Computed values

formula; system; method; remark; log10 of the forward rate constant from the adsorbed state (s⁻¹) at 250 °C
a-SiO₂ (4.1 OH/nm²); "reaction O-[C4H12NSi]* + TiCl4 → O-TiCl3* + [C4H12NSi]Cl at a full inhibitor layer of bis(dimethylamino)dimethylsilane (bound by SiMe2(NMe2)2 + H* → SiC4H12N* + C2H7N; 2.1 per nm²), 10 Pa gas pressure, 1.45 nm² cell"; transition-state theory on optB88-vdW//r²SCAN+rVV10; "not checked against measurements; one patch of a glass that a learned potential made; the slab has a lower form; with estimated vibrations"; -3.1
amorphous Si3N4 with 4.3 NH2 and 4.3 NH per nm², carrying the product of N-H* + RuCp2 → N-Ru(C5H5)* + CpH; reaction Ru(C5H5)* + H2 → RuH* + CpH, 1.16 nm² cell, gas at 10 Pa; transition-state theory on HSE06-D3(BJ)//r²SCAN+rVV10; "not checked against measurements; from a constrained structure, not a true saddle; its edge-sharing tetrahedra may be unusually reactive; one patch of a glass that a learned potential made; the reference surface relaxed to a lower form; the slab has a lower form; the surface rearranged as it relaxed; with estimated vibrations"; 5.1